{"formula": "Sr2Pt4SnBi3", "sg": "No. 115", "xc": "r2SCAN+rVV10", "reflectivity (450 nm) [%]": 40, "reflectivity (550 nm) [%]": 55, "reflectivity (633 nm) [%]": 57, "reflectivity (650 nm) [%]": 56}
{"formula": "C18H10Cl2", "sg": "No. 2", "xc": "r2SCAN+rVV10", "hole mass along an axis tilted 18° from [1−10] [m₀]": 2.2, "hole mass along an axis tilted 25° from [110] [m₀]": 3.4}
{"formula": "La3Y2Mg3", "sg": "No. 71", "xc": "DFT (r2SCAN)", "magnetization [T]": 0.039, "spin polarization at E_F [%]": 2}
{"formula": "Ag3PO4", "sg": "No. 218", "xc": "GW (G0W0@r2SCAN)", "QP renormalization factor Z_VBM": 0.76, "Z(CBM)": 0.82}